Simulation summary

formula, symmetry, method, calculated bandgap energy [eV], measured
AgCa2Sb2, C2/m, HSE06, 0.00, -
TlNaCO3, C2/m, HSE06, 2.90, -
InPbCsBr6, P312, HSE06, 3.53, -
Cu4I2BrCl, I-42m, r2SCAN, 1.19, -
Mn4OF6, P42/nmc, r2SCAN+U, 3.03, -
CuMnNbS4, Imma, HSE06, 0.00, -
SnZn4Ag3Sr2, P-4m2, r2SCAN, 0.00, -
sodalite-type ZnO, -, r2SCAN, 1.38, "ZnO (adamantine, P63mc): band gap 3.3 eV (300 K)"
ZnPt5Ni2, Pbam, r2SCAN, 0.00, -
PbFe3C4O12, C2, HSE06, 3.67, -
C12H14N2O5, P-1, r2SCAN+rVV10, 3.64, -
Tl3SiTe3, P-1, r2SCAN+rVV10, 1.20, -
PdAsSe3, P21/m, HSE06, 0.00, -
Zr6AgAl, I4/mmm, r2SCAN, 0.00, -
MgCu4Au5, P4/mmm, r2SCAN, 0.00, -
PdSe2O5, C2/c, GW (G₀W₀@r2SCAN), 2.97, -